Calculated properties

rutile magnesium fluoride, Si at an interstitial site (Si(i)) / DD-RSH-CAM / nearest-neighbor Si-Mg distance (charge state -4) 2.50 angstrom